First-principles data

ScPtGe (space group Pnma) (relaxed using the r2SCAN functional, b the shortest axis and c the longest) was studied in r2SCAN+SOC + Boltzmann transport with a constant relaxation time (remark: the same calculation in r2SCAN missed its lab check on Hall coefficients for a constant mean free path; so anisotropic that a polycrystal's value can lie far from the mean), where its 295 K ordinary Hall coeff. (low field, B along a, − for electrons, + for holes) equals 7.10 ×10⁻¹⁰ m³/C, its ordinary Hall coefficient R<sub>0</sub> at 295 K in a weak field parallel to b (negative for electron-like carriers) equals 1.35 ×10⁻¹⁰ m³/C, its low-field ordinary Hall coeff. (295 K, B ∥ c, n-type negative) equals 2.48 ×10⁻¹⁰ m³/C and its ordinary R<sub>H</sub> at 295 K (low-field limit, directional average, negative if electron-like) equals 3.64 ×10⁻¹⁰ m³/C.
Within r2SCAN+SOC + Boltzmann transport with a constant mean free path, LaPd<sub>2</sub>Ga<sub>3</sub> (space group P6/mmm) (structure optimized with r2SCAN) (remark: the same calculation in r2SCAN missed its lab check) is found to have a 295 K ordinary Hall coeff. (low field, B along a, − for electrons, + for holes) of 1.29 ×10⁻¹⁰ m³/C, a low-field ordinary Hall coeff. (295 K, B ∥ c, n-type negative) of 1.17 ×10⁻¹⁰ m³/C and an ordinary R<sub>H</sub> at 295 K (low-field limit, directional average, negative if electron-like) of 1.25 ×10⁻¹⁰ m³/C.